* Ni2AuGa (Pmma), (100) surface, 8.9 Å film: HSEsol (remark: doubtful: it includes the strain energy of another functional's geometry) specific surface energy 1.81 J/m^2